Calculated properties

We ran SOGGA on Ti2Co3Ir3 (R-3m) and found that its bulk modulus B0 is 288 GPa.